Simulation summary

* Si: the Si(001) surface with 1 As, 1 P, 1 Si and 2 H added, structure f28d24: PBEsol energy relative to the initial configuration -0.17 eV